[r2SCAN+rVV10] NH3 on the clean, siloxane-closed (0001) surface of α-quartz SiO2, molecularly adsorbed at 0.70 per nm²: net charge of the adsorbed species by Bader partitioning = 0.03 e, adsorption-induced vacuum level shift = -0.50 eV
[B2GP-PLYP-D3(BJ)//ωB97X-D3(BJ)] gas-phase ion-pair formation e⁻ + RhCp(CO)(PF3) → RhCp(PF3)⁻ + CO⁺ + e⁻ (remark: not checked against measurements): thermodynamic threshold (T = 0 K) = 14.84 eV
[ωB97M-V/SMD//B3LYP-D4] aqueous cleavage of the Si-O bond of Si(C2H5)(OH)2-OSiH3 (a cluster model of a low-k film or a silane's monolayer) by water, in neat water with 3 additional explicit waters, associative route (remark: this method missed its lab check): Gibbs free energy barrier at 25 °C (largest rise from the reactants or any preceding minimum) = 110.9 kJ/mol, per-bond log10 TST rate (rate in s⁻¹) in water alone at T = 25 °C = -6.6
[PBEsol on HSE06 geometries] hafnium oxide (Pca2_1, no. 29), vacancy–C complex (VO–CO), charge -1, spin 1/2, on the O site with 3 Hf at a mean 2.10 Å and the O site with 4 Hf at a mean 2.18 Å, about C1 symmetry, nucleus: Hf with 5 O at 2.09 to 2.22 Å and 1 C at 2.10 Å, 3.91 Å from the atom with the most spin (remark: this charge is never the stable one; the electron may be partly the host's own): Voronoi spin population of the atom = 0.135 electrons
[harmonic transition-state theory on rev-vdW-DF2] decomposition of adsorbed BN to adsorbed atomic B and N on silicon-terminated PtSi(011) (b < a < c axis convention) (remark: this method missed its lab check on barriers; the surface itself rearranges; a lower minimum than the products' lies just after the saddle; the barrier may be far too high, as the path may not begin at the reactant's lowest pose): log10 of the backward rate constant in site⁻¹ s⁻¹ at 300 °C and unit coverages = 9.1
[r2SCAN-D4//ωB97X-D3(BJ)] dissociative attachment of a free electron to an isolated RuI molecule to form Ru⁻ and I (remark: not checked against measurements; includes a large, rough spin-orbit shift; an atom's spin-orbit lowering may be too small): thermodynamic threshold (T = 0 K) = 1.82 eV
[ωB97M-V//ωB97X-D3(BJ)] gas-phase dissociation VO(OiPr)⁻ → VO⁻ + OiPr (remark: not checked against measurements): energy of dissociation at 0 K = 4.21 eV
[ωB97M-V//ωB97X-D3(BJ)] gas-phase dissociative electron attachment e⁻ + Hf(NH2)3(NMe2) → Hf(NH2)3 + NMe2⁻ (remark: not checked against measurements): thermodynamic threshold (T = 0 K) = 3.60 eV
[r2SCAN+rVV10] Hf(NEt2)4 adsorbed on Si(100)-(2×1), with one OH and one H on each dimer, and every OH on the same side of the row, molecularly adsorbed at 0.42 per nm² (remark: at best metastable, as a reacted form is lower in r2SCAN+rVV10): net charge of the adsorbed species by Bader partitioning = 0.08 e, adsorption-induced vacuum level shift = -0.22 eV
[r2SCAN] cadmium selenide (P6_3mc, no. 186), (11-20) PSF, fault vector 1/2[1-101], fault spacing 31 Å (remark: not checked against measurements; a shift away from the gap comes only from the repetition): theoretical bandgap narrowing = 0.029 eV, valence band maximum relative to that of the perfect crystal = 0.056 eV, conduction band offset relative to the perfect crystal (positive upward) = 0.027 eV
[r2SCAN] polar orthorhombic (Pca21) HfO2 with Ba on 3.12% of the cation sites and compensating vacancies on 1.56% of the O sites, (111) film at -3% biaxial strain, one quasi-random Hf31BaO63 cell (remark: not checked against measurements): a-axis lattice constant = 5.199 Å, b = 4.980 Å, c lattice parameter = 5.034 Å
[transition-state theory with Eckart tunneling on ωB97M-V//ωB97X-D3(BJ)] the gas-phase oxidative addition Ir(acac)(CO)2 + HI → IrH(acac)I(CO)2, acac: acetylacetonate (remark: this method missed its lab check on rates; may be far slower at low pressure): log₁₀ reaction probability per collision (100 °C, high-pressure limit) = -8.5, log₁₀ reaction probability per collision (200 °C, high-pressure limit) = -7.6, log₁₀ reaction probability per collision (300 °C, high-pressure limit) = -7.0, log₁₀ reaction probability per collision (400 °C, high-pressure limit) = -6.6